DFT results

We ran DFT-LDA on SbGaO2S (P4mm, No. 99) and found that its frequency of the lowest Γ-point optical mode (negative values denote imaginary frequencies) is 100.6 1/cm.
We ran DFT (PBEsol) on Ba4Hf3TiO11 (P4mm, No. 99) and found that its frequency of the lowest Γ-point optical mode (negative values denote imaginary frequencies) is 21.16 1/cm.